Computed values

Q: What does DFT (r2SCAN) give for an O atom (bonded to 1 Ga and 2 Zn; to 1 In, 1 Ga and 1 Zn without the defect; 1.55 Å from the defect) at interstitial H (charge -1; as a hydroxyl; nearest metals Ga at 2.5 Å, Zn at 2.6 Å, Zn at 2.7 Å, In at 2.7 Å and Zn at 2.8 Å) in a-InGaZnO$_4$ (cooling rate 270 K/ps) (remark: not checked against measurements; a learned potential made the glass; it may ionize in a larger cell; metals trap two of the electrons, and in HSE06 such forms are almost never as stable as charge +1; includes a lasting rearrangement of the glass; without the cell's charged background, about 0.2 eV higher per unit of positive charge; with the core hole its sign may differ)?
A: The initial-state O 1s core-level binding energy shift relative to the O average in the defect-free film is -0.45 eV and the change in the atom's initial-state O 1s binding energy on introducing the defect is 0.07 eV.